First-principles data

According to DFT (r2SCAN), the (1 1 0) facet of Sc4FeGa3 in No. 123 (11.3-Å-thick slab) has a work function of 3.88 eV.
At the LDA+SOC level, the (110) surface of VMn2Ga in Fm-3m (4.1 Å film) (remark: doubtful) shows a net moment of 1.02 μB/atom.
According to DFT (PBEsol), a neutral Ge vacancy defect (Vac_Ge) in MnGaGe in No. 139 (supercell size: 30 atoms) has a density of states within about 0.4 eV of the Fermi level of 0.533 states/eV per atom, a spin polarisation near the Fermi level of -30.93 %, a net spin moment of the cell of 18.79 μB and a largest spin moment on one atom of 2.014 μB.
At the DFT (LDA) level, the (1 0 0) facet of TlSe-type In0.5Ga0.5Se (4.1-Å-thick slab) shows a surface energy of 0.40 J/m2.
At the DFT (r2SCAN) level, a neutral N vacancy defect (Vac_N) (site 2 of 8) in ordered Sc0.375In0.125Al0.5N in No. 6 (supercell size: 48 atoms) shows a calculated widest gap near the Fermi level of 1.226 eV and a calculated gap between filled and empty levels of 0.573 eV.
At the DFT (r2SCAN) level, CaSc4Ga5 in No. 123 shows a density of states within about 0.4 eV of the Fermi level of 0.512 states/eV per atom.
At the hybrid DFT (HSE06) level, Cr substituting for Co (site 2 of 2) in Co2B2O5 in P-1 (1 in 8) shows a calculated widest gap near the Fermi level of 1.562 eV, a calculated gap between filled and empty levels of 1.562 eV and a net spin moment of the cell of 23 μB.
At the DFT (r2SCAN) level, ordered Al0.75Ga0.25O in No. 5 (remark: doubtful) shows a mean electron mass of 0.87 m_e.